First-principles data

According to HSE, a defect pair of boron at the silicon position and boron at the silicon position (BSi–BSi) in α-quartz SiO₂ (charge -1, spin 1/2, about C1 symmetry, nucleus: O with 1 B at 1.44 Å and 1 Si at 1.60 Å, 2.39 Å from the atom with the most spin) has a principal ¹⁷O hyperfine value (smallest in size) of -9.02 MHz, a principal ¹⁷O hyperfine value (middle in size) of -9.40 MHz, a principal ¹⁷O hyperfine value (largest in size) of -27.3 MHz and a core-polarization part of the isotropic ¹⁷O hyperfine coupling of 4.50 MHz.
At the r2SCAN+rVV10 level, a Cl atom (bonded to Hf of the surface; accepting an H bond from O) of reacted SiH3Cl (split into SiH3 (on Hf and O) and Cl (on Hf)) on hydroxylated monoclinic HfO2(-111), with 2.3 terminal OH and 2.3 bridging OH per nm² (coverage 0.76 per nm²) (remark: other products may be lower) shows a bond length Cl-Hf (to the surface) of 2.54 Å, a hydrogen-bond length from H to its acceptor (accepted from O) of 2.13 Å and a height above the adsorbate-free surface's top heavy atom of 0.8 Å.
According to transition-state theory on rev-vdW-DF2//r2SCAN+rVV10, the reaction Si2H6(g) → SiH3* + SiH3* (dissociative adsorption) at two neighbouring atoms of a step's edge (bare Si and bare Si) on otherwise H-covered Si(001)-2×1 with unrebonded SB steps (4.73 nm² cell) (remark: r2SCAN+rVV10 missed its lab check on barriers; a spin crossing wasn't calculated; its electronic state is in doubt) has a log10 of the rate of crossing the barrier in s⁻¹ (from the gas at 1 Torr, per free site, 400 °C) of 0.3, a log10 of the rate of crossing the barrier in s⁻¹ (from the gas at 1 Torr, per free site, 600 °C) of 0.7, a log10 of the rate of crossing the barrier in s⁻¹ (from the gas at 1 Torr, per free site, 800 °C) of 1.0, a log10 of the rate of crossing the barrier in s⁻¹ (from the gas at 1 Torr, per free site, 1000 °C) of 1.2, a log10 of the rate constant of crossing the barrier in s⁻¹ (from the adsorbed state, 400 °C) of 8.1 and a log10 of the rate constant of crossing the barrier in s⁻¹ (from the adsorbed state, 600 °C) of 9.0.
At the r2SCAN+rVV10//rev-vdW-DF2 level, AlH* → Al* + H* on W(110) (remark: the same calculation in rev-vdW-DF2 missed its lab check) shows an activation barrier from the adsorbed reactant of 0.02 eV.
At the r2SCAN-D4//ωB97X-D3(BJ) level, gaseous IrCl3 (name: iridium trichloride) (remark: not checked against measurements) shows a vertical ionization energy of 9.42 eV and a vertical electron affinity of 2.91 eV.
According to r2SCAN+rVV10, a freestanding rutile-type TiO₂ (P42/mnm) nanosheet with (100) faces and a thickness of 6 cation layers (2 by 2 cell, each surface having taken up 3 H₂O for every 54 Å²) (remark: not checked against measurements; sensitive to the arrangement of H; the k-mesh can miss a band edge) has an ionisation energy (mean of both faces) of 6.69 eV, an electron affinity (mean of both faces) of 4.17 eV and a calculated band gap (counting any surface states) of 2.52 eV.
According to r2SCAN+rVV10 on rescaled PBEsol geometries, the step along [3-31] on the (110) surface of MoSi2 (C11b structure, unreconstructed, one layer high, from the vicinal (4 3 -3) surface with terraces 7.9 Å wide) (remark: this method missed its lab check) has a step formation energy per period of 1085 meV and a step formation energy per length of 138.6 meV/Å.
According to r2SCAN with semicore states, a Ga atom (bonded to 5 O at 1.85 to 2.22 Å) in amorphous InGaZnO4 (cooled at 3 K/ps) (defect-free, quenched sample 3) (remark: such values missed their lab check; a learned potential made the glass) has a quadrupole coupling C_Q of ⁷¹Ga of -16.1 MHz.